NbVAl6 (space group P4/mmm), W substituting for V, 1 in 4 by r²SCAN -> lattice constant a 3.798 Å, lattice constant c 8.405 Å, mean distance from the doped site to its 12 nearest neighbours 2.775 Å, change in volume per atom 0.242 %
ordered Si3.5Ge1.5C2 (space group R3, rhombohedral), point defect N(C) (site 2 of 2), with 25% nitrogen by r²SCAN -> lattice constant a 9.035 Å, lattice constant c 8.354 Å, mean distance from the doped site to its 4 nearest neighbours 1.967 Å, change in volume per atom -1.271 %
Zr3C2Sn MAX phase, point defect Mo(Zr) (3-fold site), 1 of 18 replaced by r²SCAN -> lattice constant a 3.359 Å, lattice constant c 19.90 Å, mean distance from the doped site to its 3 nearest neighbours 2.154 Å, change in volume per atom -1.366 %
chalcopyrite AgInTe2, point defect W(In), 1 of 8 replaced by r²SCAN -> lattice constant a 6.502 Å, lattice constant c 12.78 Å, mean distance from the doped site to its 4 nearest neighbours 2.622 Å, change in volume per atom -0.989 %
NiAgCu2In8 (space group C222, orthorhombic) by r²SCAN -> lattice constant a 5.346 Å, lattice constant b 9.404 Å, lattice constant c 9.500 Å
ordered Ge0.4Si0.6 (space group I41, tetragonal), point defect B(Si) (next to 1 Ge and 3 Si), 1 of 24 replaced by r²SCAN -> lattice constant a 8.676 Å, lattice constant c 5.483 Å, mean distance from the doped site to its 4 nearest neighbours 2.089 Å, change in volume per atom -2.240 %
AgCd2GaS2Se2 (space group Pm, monoclinic) by r²SCAN -> lattice constant a 6.830 Å, lattice constant b 4.086 Å, lattice constant c 7.294 Å
tetragonal WO3 (space group P4/ncc, tetragonal), point defect Ti(W), 1 of 8 replaced by GGA-PBEsol -> lattice constant a 5.360 Å, lattice constant c 7.763 Å, mean distance from the doped site to its 6 nearest neighbours 1.952 Å, change in volume per atom -0.001 %
NaCaLuH6 (space group P-6) by r²SCAN -> lattice constant a 5.749 Å, lattice constant c 3.382 Å
Sr5Ge2Sb (space group Fmmm, orthorhombic) by r²SCAN -> lattice constant a 11.78 Å, lattice constant b 11.78 Å, lattice constant c 15.56 Å
Ba6ZrO8 (space group I4/mmm, tetragonal) by r²SCAN -> lattice constant a 7.618 Å, lattice constant c 10.77 Å
Mg23ScB8N24 (space group I4/mmm, tetragonal) by r²SCAN -> lattice constant a 8.799 Å, lattice constant c 15.48 Å
MgPd2Ga (space group Fm-3m, cubic), point defect In(Mg), 1 of 8 replaced by r²SCAN -> lattice constant a 6.223 Å, mean distance from the doped site to its 8 nearest neighbours 2.722 Å, change in volume per atom 1.162 %
Zr3CN2 (space group P-6m2, hexagonal), point defect P(N) (site 1 of 2), 1 of 12 replaced by r²SCAN -> lattice constant a 3.252 Å, lattice constant c 16.73 Å, mean distance from the doped site to its 6 nearest neighbours 2.477 Å, change in volume per atom 2.880 %
Ge5Si7 (space group P-4m2, tetragonal) by r²SCAN -> lattice constant a 3.911 Å, lattice constant c 16.57 Å
ZnSiO3 (space group Ibam), Se substituting for Si, 1 in 8 by HSE -> lattice constant a 9.258 Å, lattice constant b 10.50 Å, lattice constant c 5.646 Å, mean distance from the doped site to its 4 nearest neighbours 1.812 Å, change in volume per atom -2.098 %